DFT results

## monoclinic Ba₂AsSe₄ [P2₁/m]
r2SCAN+rVV10 results
electronic DOS at the Fermi energy: 0.36 per eV per atom

## monoclinic Li₂BeB₂O₅ [C2/c]
r2SCAN + spin-orbit coupling results
r2SCAN+SOC band gap: 6.41 eV

## K3LiSi4 [Pnma]
r2SCAN meta-GGA results
n(K 3p) per atom summed over filled states: 6.0
VBM-referenced center of mass of the occupied K 3p partial DOS: -14.57 eV
n(Si 3p) per atom summed over filled states: 3.1
VBM-referenced center of mass of the occupied Si 3p partial DOS: -1.78 eV

## tetragonal Ca₈In [I4/mmm]
r2SCAN meta-GGA results
electronic DOS at the Fermi energy: 0.69 per eV per atom